- Bi4Ge3O12 [I-43d], Na substituting for Bi, 1 in 8: r2SCAN meta-GGA lattice parameter along the a axis 10.49 angstrom, average bond length at the dopant site (3 nearest neighbors) 2.397 angstrom, volumetric strain based on volume per atom -1.572 %
- ZrCuGe (zirconium copper germanide) [I4/mmm], In on the Ge site, sublattice concentration 1/10: r2SCAN meta-GGA lattice parameter along the a axis 3.828 angstrom, c-axis lattice parameter 13.61 angstrom, average bond length at the dopant site (9 nearest neighbors) 2.764 angstrom, volumetric strain based on volume per atom 1.734 %
- Ca2CoWO6 [P21/c], neutral Co vacancy, 40-atom cell: PBE0-1/3 (remark: doubtful: the run may have ended in a false, metastable or unconverged electronic or spin state) computed largest energy gap near the Fermi level 1.816 eV, computed energy gap between occupied and unoccupied states 0.000 eV, max. atomic spin moment ms 3.247 μ_B
- cubic zirconium pyrovanadate [Pa3̄], Sb on the Zr site, sublattice concentration 1/4: HSE06 hybrid DFT computed largest energy gap near the Fermi level 3.590 eV, computed energy gap between occupied and unoccupied states 0.000 eV [experiment: undoped ZrV2O7 (Pa-3): optical gap = 2.05 eV (ceramic, 298 K, UV-vis absorption)]
- intermetallic VCo₅(010) slab [Cmmm], film thickness 10.5 Å: PBEsol+SOC (remark: doubtful) magnetization M 0.79 μB/atom
- AuIn₂Sn₂Sb (gold indium tin antimonide) [R3̄m], (112̄0) facet, film thickness 10.7 Å: r²SCAN+SOC WF 4.25 eV
- La₄N₂O, slab cut parallel to the (112̄0) plane, thickness: approx. 9 Å, indexing: ordered cell: r2SCAN meta-GGA DOS near EF (about ±0.2 eV) 0.543 states/eV per atom
- SrFe₂P₄ (strontium iron phosphide) [I4/mmm], neutral P antisite on the Fe site, 28-site supercell: GGA-PBEsol DOS near EF (about ±0.4 eV) 0.494 states/eV per atom
- BiCu₂LaO₂Te₂ [P4mm], neutral missing Te atom (site 2 of 2), 32-site supercell: GGA-PBEsol (remark: doubtful: the average over energy may be far from the value at the Fermi level itself, and can even change the other way) DOS near EF (about ±0.4 eV) 0.080 states/eV per atom
- Pd₃Ge (palladium germanide) [I4/mcm], Cu on the Pd site (13-fold site), sublattice concentration 1/24: GGA-PBEsol substitution energy E_sub 0.46 eV
- ordered BaPt₃Sn₀.₅Ge₀.₅ [C2/m], neutral missing Pt atom (site 1 of 2), 30-site supercell: mBEEF DOS near EF (about ±0.4 eV) 0.356 states/eV per atom
- intermetallic SrAg₅In(100) slab [I4̄m2], film thickness 7.2 Å: HSE06 hybrid DFT (remark: doubtful: it includes the strain energy of another functional's geometry) γ_surf 0.74 J m⁻²